Simulation summary

## calcium cadmium mercury germanide (Ca$_{4}$CdHg$_{3}$Ge$_{4}$) in I$\bar{4}$2m
r²SCAN results
electronic density of states near the Fermi level (within about 0.4 eV): 0.255 states/eV per atom
CaHgGe–CaCdGe mixing energy (P4/nmm endmembers as reference): -1.000 meV/atom